First-principles data

[r2SCAN+rVV10] amorphous silicon zirconium oxynitride (Si0.93Zr0.07O0.58N0.947) (remark: a learned potential made the glass): isochoric specific heat capacity from harmonic phonons at 100 K = 0.181 J/g·K, isochoric specific heat capacity from harmonic phonons at 150 K = 0.322 J/g·K, isochoric specific heat capacity from harmonic phonons at 200 K = 0.450 J/g·K, isochoric specific heat capacity from harmonic phonons at 250 K = 0.561 J/g·K, isochoric specific heat capacity from harmonic phonons at 300 K = 0.655 J/g·K, isochoric specific heat capacity from harmonic phonons at 400 K = 0.796 J/g·K
[r2SCAN+rVV10] amorphous Si46C25N19H10 at 2.580 g/cm³ (remark: a learned potential made the glass): isochoric specific heat capacity from harmonic phonons at 500 K = 1.04 J/g·K, isochoric specific heat capacity from harmonic phonons at 600 K = 1.11 J/g·K
[r2SCAN+rVV10] amorphous Ta58Si25Hf17 oxide (remark: a learned potential made the glass): isochoric specific heat capacity from harmonic phonons at 100 K = 0.138 J/g·K, isochoric specific heat capacity from harmonic phonons at 150 K = 0.203 J/g·K, isochoric specific heat capacity from harmonic phonons at 200 K = 0.253 J/g·K, isochoric specific heat capacity from harmonic phonons at 250 K = 0.293 J/g·K, isochoric specific heat capacity from harmonic phonons at 300 K = 0.324 J/g·K, isochoric specific heat capacity from harmonic phonons at 400 K = 0.367 J/g·K
[r2SCAN+rVV10] amorphous As7S69Se24 (remark: a learned potential made the glass): isochoric specific heat capacity from harmonic phonons at 500 K = 0.516 J/g·K, isochoric specific heat capacity from harmonic phonons at 600 K = 0.523 J/g·K